| Formula | Symmetry | Theory | Remark | Direction-averaged hole mass m_h (harmonic mean) [m₀] |
|---|---|---|---|---|
| monoclinic RbKSe₅ | #8 | vdW-DF-C09 | - | 0.408 |
| SrSiNbVO8 | P3 | r²SCAN | doubtful | 2.128 |